Computed values

formula; system; theory; remark; (0/1-) thermodynamic transition level above the valence band edge [eV]; pressure coefficient of the (0/-1) transition level relative to the valence band maximum [meV/GPa]; ∂(E_CBM − ε(0/-1))/∂P [meV/GPa]
corundum (alumina); pair made of a La atom occupying an Al lattice site and a Ca atom occupying an Al lattice site, ground-state configuration in each charge state; HSE06; not checked against measurements; 1.55; 6; 45